DFT results

amorphous Al₂O₃ surface at a coverage of 7.2 OH per nm², O atom (bonded to C, and to Al of the surface) of intact adsorbed RuCpEt(CO)2, adsorbed at a surface density of 0.90 × 10¹⁴ per cm² by PBEsol ΔSCF on r2SCAN+rVV10 geometries (remark: its lab check passed, but had no case like this; one small patch, and a learned potential made the glass; the surface is metastable, as it has a lower form) -> O 1s binding energy (referenced to the vacuum level of the adsorbate-free surface, calibrated to one measured line) 538.85 eV, O 1s relative binding energy (substrate line set to zero) 2.81 eV
dried amorphous SiO2, with strained, exposed Si and 1.4 free OH per nm², surface O atom (bonded to Si, and to Si of the adsorbate; 0.9 Å below the adsorbate-free surface's top heavy atom) beside reacted SiHMe3 (split into C3H9Si (on O) and H (on Si)), coverage 0.69 per nm² by HSE06 ΔSCF on r2SCAN+rVV10 geometries (remark: its lab check passed, but had no case like this; one small patch, and a learned potential made the glass; the surface is metastable, as it has a lower form; other products may be lower) -> O 1s binding energy (referenced to the vacuum level of the adsorbate-free surface, calibrated to one measured line) 537.39 eV, O 1s relative binding energy (substrate line set to zero) -0.77 eV
bare amorphous InGaZnO4, surface O atom (bonded to 3 Ga; 1.5 Å below the surface's top heavy atom) by HSE06 ΔSCF on r2SCAN+rVV10 geometries (remark: its lab check passed, but had no case like this; one small patch, and a learned potential made the glass) -> vacuum-referenced O 1s core-level binding energy calibrated against one experimental peak 537.17 eV, O 1s relative binding energy (substrate line set to zero) 1.12 eV
pristine β-Si₃N₄(0001), O atom (bonded to C, and to Si of the surface) of intact adsorbed CO, adsorbed at a surface density of 0.67 × 10¹⁴ per cm² by r2SCAN ΔSCF on r2SCAN+rVV10 geometries (remark: its lab check passed, but had no case like this; the surface is metastable, as it has a lower form; less sure, as electrons probably drifted into a level that the hole pulls down) -> O 1s binding energy (referenced to the vacuum level of the adsorbate-free surface, calibrated to one measured line) 538.52 eV
aminated monoclinic HfO2(001), with 3.8 bridging NH2 and 3.8 bridging OH per nm², surface O atom (bonded to H and 2 Hf, and to Mo of the adsorbate; donating an H bond to O; 1.3 Å below the adsorbate-free surface's top heavy atom) beside the adsorbed product of the step N-H* + MoO2Cl2 → N-MoO2Cl* + HCl, coverage 0.95 per nm² by PBEsol ΔSCF on r2SCAN+rVV10 geometries (remark: its lab check passed, but had no case like this; the surface is metastable, as it has a lower form; the product may have lower forms) -> O 1s binding energy (referenced to the vacuum level of the adsorbate-free surface, calibrated to one measured line) 536.05 eV, O 1s relative binding energy (substrate line set to zero) 1.24 eV
(2×2) phase of fcc-site O on Ir(111) at 1/4 ML coverage, surface O atom (bonded to 3 Ir, and to Hf of the adsorbate; 0.1 Å above the adsorbate-free surface's top heavy atom) beside intact adsorbed Hf(NMe2)4, adsorbed at a surface density of 0.98 × 10¹⁴ per cm² by r2SCAN ΔSCF on r2SCAN+rVV10 geometries (remark: its lab check passed, but had no case like this) -> O 1s binding energy (referenced to the Fermi level, calibrated to one measured line) 530.41 eV
clean AlN(101̄0), O atom (in ClMoO2; bonded to Mo) of the adsorbed product of the step MoO2Cl2 → MoO2Cl* + Cl*, adsorbed at a surface density of 1.08 × 10¹⁴ per cm² by PBEsol ΔSCF on r2SCAN+rVV10 geometries (remark: its lab check passed, but had no case like this; the product may have lower forms) -> O 1s binding energy (referenced to the vacuum level of the adsorbate-free surface, calibrated to one measured line) 535.73 eV
bare Ru(0001), O atom (in Cl3OW; bonded to W, and to Ru of the surface) of reacted WOCl4 (split into Cl3OW (on Ru) and Cl (on Ru)), coverage 0.99 per nm² by RPBE ΔSCF on r2SCAN+rVV10 geometries (remark: its lab check passed, but had no case like this; other products may be lower) -> O 1s binding energy (referenced to the Fermi level, calibrated to one measured line) 530.32 eV